We ran r²SCAN on HSE06 geometries on a Mn-for-Ti substitution (Mn_Ti) in rutile TiO₂ (charge +1, spin 2, about C1 symmetry, nucleus: Ti with 6 O at 1.81 to 2.19 Å, 3.82 Å from the atom with the most spin, mean of 2 alike) (remark: not checked against measurements; a lower, rearranged state exists; the sign means little, as η is near 1) and found that its quadrupole coupling constant eQV_zz/h for titanium-47 is 21.4 MHz.
We ran HSE06 on the Ti–Li complex (Ti_Hf–Liᵢ) in m-HfO₂ (charge -1, spin 1, about C1 symmetry, nucleus: Ti with 7 O at 2.09 to 2.38 Å and 1 Li at 2.31 Å, part of the defect and with the most spin) (remark: not checked against measurements; the sign means little, as η is near 1) and found that its quadrupole coupling constant eQV_zz/h for titanium-47 is 23.2 MHz and its EFG asymmetry parameter η is 0.99.